Simulation summary

At the r2SCAN+rVV10 level, the ligand transfer F* + Zn(CH3)2 → CH3* + ZnF(CH3), which hands CH3 to a top In atom (originally bonded to 6 F) on InF3(01-12) (1.17 nm² cell) (remark: the product has a lower form) shows a length of the new C-In bond in the product of 2.13 Å.